DFT results

compound & case & theory & remark & log10 of the reverse rate coefficient in s⁻¹ per surface site at 300 °C, for unit coverages of the reacting species & log10(s$_r$) at 300 °C, with s$_r$ the reactive sticking coefficient without blocking by the layer \\
\hline
ligand loss from adsorbed Mo(N(CH$_3$)$_2$)4 to adsorbed Mo(N(CH$_3$)$_2$)3 plus adsorbed N(CH$_3$)$_2$ on the (321) face of molybdenum precovered with 7.2 C per nm² & 1.67 nm² of surface per periodic cell & harmonic transition-state theory on rev-vdW-DF2 & this method missed its lab check on clean surfaces' barriers; the surface itself rearranges & -13.3 & 0.0 \\